## Ba₂InO₃Br [No. 129]
LDA results
calculated Eg^dir: 2.191 eV